Computed values

With rev-vdW-DF2, we obtain for MgIn2Te4 (space group I-42m) a ΔEf of -0.45 eV atom⁻¹.

With r2SCANh, we obtain for half-Heusler LiMgSb a ΔEf of -0.52 eV atom⁻¹.

With DFT-r2SCAN, we obtain for HfZr₅Pt₃ (space group Fmmm) a ΔEf of -0.82 eV atom⁻¹.

Calculations on V₂O₂N (space group C2/c) with DFT-r2SCAN yield a ΔEf of -2.07 eV atom⁻¹.

Calculations on Rb₂BeCo₂O₄ (space group P4₂/nnm) with DFT-r2SCAN yield a ΔEf of -1.58 eV atom⁻¹.

Calculations on SrCdSi (space group P6₃/mmc) with DFT-r2SCAN yield a ΔEf of -0.44 eV atom⁻¹.

With r2SCAN+U, we obtain for Rb₂InCrCl₆ (space group P2₁/c) a ΔEf of -1.68 eV atom⁻¹.

Calculations on ordered YMg₁.₅Zn₁.₅ (space group R3m) with DFT-r2SCAN yield a ΔEf of -0.29 eV atom⁻¹.

With r2SCAN+rVV10, we obtain for LiCaC2N (space group Cm) a ΔEf of -0.54 eV atom⁻¹.

With HSEsol, we obtain for Ba₃Ge₇S₁₇ (space group P1) a ΔEf of -0.85 eV atom⁻¹.

With DFT-r2SCAN, we obtain for Th₃CdN (space group Pm3̄m) a ΔEf of -0.71 eV atom⁻¹.

Calculations on KRhHg₃ (space group Pm3̄m) with DFT-r2SCAN yield a ΔEf of -0.20 eV atom⁻¹.

Measurements on ZrS2 (P-3m1) find a formation enthalpy of -135.3 kcal/mol, or -1.956 eV/atom (298 K). Calculations on ZrS₂ (space group P6₃mc) with r2SCAN+rVV10 yield a ΔEf of -1.79 eV atom⁻¹.

Experimentally, CaTl (Pm-3m) has a formation enthalpy of -39 kcal/mol (CsCl type, 298 K). Calculations on CsCl-type CaTl with DFT-PBE yield a ΔEf of -0.45 eV atom⁻¹.

Calculations on KTlO (space group C2/m) with r2SCAN+rVV10 yield a ΔEf of -1.13 eV atom⁻¹.

Calculations on (C₄H₆O₄)(Br₂) (space group P1̄) with r2SCAN+D4 yield a ΔEf of -0.51 eV atom⁻¹.